First-principles data

Crystal, Space group, System, Theory, Remark, Result
tetragonal manganese iron selenide MnFeSe2, No. 115, -, rVV10+SOC, "doubtful: the run may have ended in a false, metastable or unconverged electronic or spin state", average DOS within approximately ±0.2 eV of the Fermi level 0.723 states/eV per atom; largest local spin magnetic moment μ_spin 1.906 μ_B
cubic ordered Mg0.5Zn0.5Rh, No. 225, fixed MgRh2Si cell, HSE, -, average DOS within approximately ±0.2 eV of the Fermi level 0.379 states/eV per atom; average band velocity magnitude at E_F 9.099 10⁵ m/s
zirconium sulfocarbide MAX phase, -, -, GGA-PBEsol, -, average DOS within approximately ±0.2 eV of the Fermi level 0.206 states/eV per atom
LaCuGe2Si, I4mm, -, optB88-vdW, -, average DOS within approximately ±0.2 eV of the Fermi level 0.343 states/eV per atom
tetragonal titanium copper arsenide Ti2CuAs4, No. 115, -, TASK, -, average DOS within approximately ±0.2 eV of the Fermi level 0.275 states/eV per atom
β-zirconium monosilicide, -, -, rSCAN, -, average DOS within approximately ±0.2 eV of the Fermi level 0.267 states/eV per atom; average band velocity magnitude at E_F 5.089 10⁵ m/s
tetragonal Cs-K-Ga-Pb compound CsKGa2Pb2, No. 99, -, AM05, doubtful, average DOS within approximately ±0.2 eV of the Fermi level 0.360 states/eV per atom
tetragonal silver nickel vanadium sulfide AgNi2VS4, No. 111, -1.2% axial strain in the [110] direction, r2SCAN+rVV10, -, average DOS within approximately ±0.2 eV of the Fermi level 0.540 states/eV per atom; spin polarization near E_F -95.99 %; largest local spin magnetic moment μ_spin 0.736 μ_B; energy relative to the unstrained structure 0.170 meV/atom; uniaxial stress σ (positive in tension) -0.225 GPa
CdSbP, P3m1, -, LDA, -, average DOS within approximately ±0.2 eV of the Fermi level 0.380 states/eV per atom
tetragonal Y-Fe-Mg compound Y3Fe2Mg, No. 123, -, TASK, -, average DOS within approximately ±0.2 eV of the Fermi level 1.243 states/eV per atom; spin polarization near E_F -55.03 %; largest local spin magnetic moment μ_spin 2.703 μ_B
tetragonal Mg-Pd-Sn compound Mg4PdSn, No. 97, -, r²SCAN, -, average DOS within approximately ±0.2 eV of the Fermi level 0.407 states/eV per atom
rhombohedral potassium silver copper phosphide KAg2Cu3P2, No. 166, -, WC, -, average DOS within approximately ±0.2 eV of the Fermi level 0.100 states/eV per atom
YAuNiGe2, I-4m2, on the lattice of YCuNiGe2, r2SCAN+rVV10, -, average DOS within approximately ±0.2 eV of the Fermi level 0.358 states/eV per atom
Mg3Cu2Zn, Cmmm, -, HSE, -, average DOS within approximately ±0.2 eV of the Fermi level 0.243 states/eV per atom
cubic Hf-Mn-Cu-Rh compound HfMnCuRh, No. 216, -, vdW-DF-cx+SOC, -, average DOS within approximately ±0.2 eV of the Fermi level 0.769 states/eV per atom; largest local spin magnetic moment μ_spin 3.654 μ_B; max. abs. orbital moment on a single atom 0.021 μ_B
ScZn2GaAl, Imm2, on the lattice of LaZn2GaAl, AM05, -, average DOS within approximately ±0.2 eV of the Fermi level 0.308 states/eV per atom
Ti2NbAl5, Pmmm, -, LDA, -, average DOS within approximately ±0.2 eV of the Fermi level 0.431 states/eV per atom
monoclinic BaAu2SnS2Se2, No. 5, fixed BaAg2SnS2Se2 cell, LDA, -, average DOS within approximately ±0.2 eV of the Fermi level 0.024 states/eV per atom
trigonal tantalum nickel arsenide TaNi2As2, No. 164, fixed HfNi2As2 cell, r2SCAN+rVV10, -, average DOS within approximately ±0.2 eV of the Fermi level 0.468 states/eV per atom
Ba2WO4, I4/mmm, -, MN15-L, -, average DOS within approximately ±0.2 eV of the Fermi level 0.358 states/eV per atom
rhombohedral indium copper antimonide InCu2Sb, No. 166, -, r2SCAN+rVV10, -, average DOS within approximately ±0.2 eV of the Fermi level 0.366 states/eV per atom; average band velocity magnitude at E_F 11.38 10⁵ m/s
orthorhombic Y-Rh-Ni compound YRhNi, No. 74, -, HISS, -, average DOS within approximately ±0.2 eV of the Fermi level 0.691 states/eV per atom
orthorhombic copper monoselenide, No. 59, -, rVV10, -, average DOS within approximately ±0.2 eV of the Fermi level 0.510 states/eV per atom
AlB2-type NbB2, P6/mmm, +1.6% biaxial strain in the (10-10) plane, GGA-PBEsol, -, average DOS within approximately ±0.2 eV of the Fermi level 0.348 states/eV per atom; average band velocity magnitude at E_F 8.086 10⁵ m/s; energy relative to the unstrained structure 8.469 meV/atom; avg. in-plane stress (+ = tension) 10.02 GPa